Calculated properties

Q: What does r²SCAN give for Fe3Co8Si5 (Pm-3m)?
A: The V/N is 10.8 Å³ per atom.